DFT results

With transition-state theory on rev-vdW-DF2//r2SCAN+rVV10, we obtain for the reaction O-H* + Hf(OtBu)4 → O-Hf(OtBu)3* + tBuOH (Hf(OtBu)4 = tetrakis(tert-butoxo)hafnium) at a full inhibitor layer of bis(dimethylamino)dimethylsilane (bound by SiMe2(NMe2)2 + H* → SiC4H12N* + C2H7N; 2.1 per nm²) on amorphous SiO₂ with 4.1 OH/nm² (1.45 nm² cell, gas at 10 Pa) (remark: not checked against measurements; crowded by its periodic images; one patch of a glass that a learned potential made; the slab has a lower form; with estimated vibrations) an Arrhenius activation energy Ea with the adsorbed state as initial state, T = 250 °C of 1.82 eV and a log10 of the rate constant from the adsorbed state in s⁻¹ at 250 °C of -6.7.